DFT results

Ga4AlPAs4 (Cm, #8) by PBE0@PBE => computed widest gap near the Fermi level 2.459 eV, computed gap between filled and empty levels 2.459 eV
YAlO3 (yttrium monoaluminate) (R32, #155), Ge replacing Al, 1 in every 8 substituted by DFT-HSE06 => computed widest gap near the Fermi level 2.394 eV, computed gap between filled and empty levels 1.425 eV, net spin moment of the cell 1 μB, largest spin moment on one atom 0.194 μB